Calculated properties

Compound & Space group & System & Functional & Remark & Result & experiment \\
\hline
intermetallic ScRh$_3$ & Pm-3m & - & r2SCAN+rVV10 & - & density of states within about 0.2 eV of the Fermi energy 0.802 states/eV per atom; mean Fermi velocity ⟨v$_F$⟩ 4.421 10⁵ m/s & - \\
Cs$_3$H$_2$F (001) surface & Immm & thickness t = 6.5 Å & hybrid DFT (HSE06) & - & conduction band minimum below the vacuum level 0.8 eV & - \\
SrGaSi (strontium gallium silicide) & I4$_1$md & - & hybrid DFT (HSE06) & - & density of states within about 0.4 eV of the Fermi energy 0.345 states/eV per atom & - \\
NbGeAs (100) surface & P4/nmm & thickness t = 8.9 Å & PBEsol+DMFT & - & maximum dynamically screened moment of a d shell in the paramagnetic state 0.265 Bohr magnetons; max. instantaneous d moment 1.784 Bohr magnetons; ratio of the quasiparticle effective mass to the band mass 1.149 & - \\
intermetallic HfIr$_2$In & I4/mmm & - & DFT (r2SCAN) & - & volume per atom 17 Å^3/atom & - \\
Se (010) surface & Cmcm & thickness t = 7.8 Å & hybrid DFT (HSE06) & doubtful & work function Φ 5.2 eV & Se (gray, P3121): work function = 5.9 eV (listed as electronic, not thermal, work function) \\
CsClF$_2$ & C2/m & - & DFT (r2SCAN) & - & shortest interatomic distance d$_{min}$ 1.868 Å & - \\
intermetallic Sc$_6$Au$_5$Ag (010) surface & Cmmm & thickness t = 7.2 Å & DFT-PBEsol & - & surface energy 1.3 J/m^2 & - \\